crystal, space group, system, theory, remark, log10 of the vacancies per host atom needed to trap half of the I (100 °C), log10 of the vacancies per host atom needed to trap half of the I (400 °C), log10 of the vacancies per host atom needed to trap half of the I (800 °C)
CuAl2, I4/mcm, I trapped at a vacancy of Cu, r2SCAN, "not checked against measurements; the small cell strains the interstitial, raising its energy", -30.1, -17.0, -10.9